Calculated properties

According to DFT (r2SCAN), Bi3FeNb12O36 (P1) has a modulus of elasticity in shear of 61 GPa and a Young's modulus (Y) of 146 GPa. At the DFT (r2SCAN) level, Y3ZrRh4 (P4/mmm) shows a modulus of elasticity in shear of 37 GPa and a Young's modulus (Y) of 102 GPa. At the DFT (r2SCAN) level, CaCuVO4(OH) (P212121) shows a modulus of elasticity in shear of 43 GPa and a Young's modulus (Y) of 111 GPa. At the r2SCAN+rVV10 level, AgGa2 (P4/mmm) shows a modulus of elasticity in shear of 27 GPa and a Young's modulus (Y) of 72 GPa. At the DFT (r2SCAN) level, Ba4OF6 (P42/nmc) shows a modulus of elasticity in shear of 21 GPa and a Young's modulus (Y) of 55 GPa. At the DFT (r2SCAN) level, Tl2Au2P2Se6 (C2/m) shows a modulus of elasticity in shear of 7 GPa and a Young's modulus (Y) of 18 GPa. At the DFT (r2SCAN) level, Ti2AlSi3 (Amm2) shows a modulus of elasticity in shear of 108 GPa and a Young's modulus (Y) of 256 GPa. At the DFT (r2SCAN) level, PdAl4Si (R-3m) shows a modulus of elasticity in shear of 38 GPa and a Young's modulus (Y) of 101 GPa. At the DFT (r2SCAN) level, SrCaRu2O6 (Pmc21) shows a modulus of elasticity in shear of 82 GPa and a Young's modulus (Y) of 215 GPa. According to DFT (r2SCAN), Hf3Zr3N (Fd-3m) has a modulus of elasticity in shear of 49 GPa and a Young's modulus (Y) of 128 GPa. At the DFT (r2SCAN) level, BaZnBiAs (I4/mmm) shows a modulus of elasticity in shear of 27 GPa and a Young's modulus (Y) of 67 GPa. According to DFT (r2SCAN), ZrVSi (P4/nmm) has a modulus of elasticity in shear of 78 GPa and a Young's modulus (Y) of 201 GPa. At the DFT (r2SCAN) level, GeSiTe3 (P21/c) shows a modulus of elasticity in shear of 5 GPa and a Young's modulus (Y) of 13 GPa. At the DFT (r2SCAN) level, V3GeC2 (P63/mmc) shows a modulus of elasticity in shear of 122 GPa and a Young's modulus (Y) of 304 GPa. At the r2SCAN+rVV10 level, ZnZrB4C16N16 (P-3m1) shows a modulus of elasticity in shear of 8 GPa and a Young's modulus (Y) of 21 GPa. At the r2SCAN+U level, Na12Co4TaO4(CO3)4(PO4)3 (P1) shows a modulus of elasticity in shear of 23 GPa and a Young's modulus (Y) of 62 GPa. According to DFT (r2SCAN), Zr6NiBi2 (P-62m) has a modulus of elasticity in shear of 60 GPa and a Young's modulus (Y) of 154 GPa. According to r2SCAN+rVV10, CaLa2In3 (P-3m1) has a modulus of elasticity in shear of 24 GPa and a Young's modulus (Y) of 62 GPa. According to DFT (r2SCAN), TaRu7 (P-6m2) has a modulus of elasticity in shear of 165 GPa and a Young's modulus (Y) of 422 GPa. At the r2SCAN+rVV10 level, Sc2Te3 (Fddd) shows a modulus of elasticity in shear of 28 GPa and a Young's modulus (Y) of 69 GPa. According to DFT (r2SCAN), Mg2OsCu3 (R-3m) has a modulus of elasticity in shear of 50 GPa and a Young's modulus (Y) of 132 GPa. At the DFT (r2SCAN) level, LaNi3Zn2 (P6/mmm) shows a modulus of elasticity in shear of 57 GPa and a Young's modulus (Y) of 148 GPa. According to DFT (r2SCAN), Ba3MgTaNbO9 (P3m1) has a modulus of elasticity in shear of 89 GPa and a Young's modulus (Y) of 221 GPa. At the DFT (r2SCAN) level, LuCuO3 (Pnma) shows a modulus of elasticity in shear of 70 GPa and a Young's modulus (Y) of 182 GPa.